First-principles data

Crystal, Case, Method, Remark, Effective correlation energy U (charge -1) [eV], Effective correlation energy U (charge -2) [eV]
Si-site V near the boundary between SiO2 and polar-face 4H-SiC, "4H-SiC(000-1)/SiO2, C face, interface 2, 1.3 Å inside the SiC, site coordination 4 C", DFT-r2SCAN, one site in one model; includes a wider rearrangement of the stack; not converged with the cell's size, 0.66, 0.48